Compound & Symmetry & Case & Functional & Result \\
\hline
ordered PbSe0.25S0.75 & Pm-3m & ε_biax = +2.4% in the (001) plane, all other strains zero & DFT (PBE) & ⟨dNN⟩ 3.032 angstrom; d_min(Se–first shell) 3.032 angstrom; d_max from Se to its first coordination shell 3.105 angstrom \\
Ge2O3H2 & R-3 & shear strain of +0.75% between the [11-20] and [1-100] directions & r2SCAN+D3(BJ) & ⟨dNN⟩ 1.611 angstrom; d_min(Ge–first shell) 1.492 angstrom; d_max from Ge to its first coordination shell 1.509 angstrom \\